Crystal & Symmetry & System & Functional & Remark & Result \\
\hline
HfPdCu & I4mm & - & r²SCAN & - & density of states within about 0.2 eV of the Fermi energy 0.360 states/eV per atom; ⟨v$_F$⟩ 5.349 10⁵ m/s \\
monoclinic C$_3$H$_9$ISn & P2$_1$/m & at a pressure of 4.5 GPa & DD-r²SCANH & doubtful: the cells may differ in a second way, such as a distortion that only some of them made, so their differences needn't come from the stated change & theoretical band-gap energy 5.2 eV \\
Y5C & R-3m & - & GGA-PBEsol & - & E$_{form}$ -0.1 eV per atom \\
cubic cesium gallium chloride (CsGaCl$_3$) & Fm-3m & - & DFT-LDA & - & cell volume per atom 26 A^3/atom \\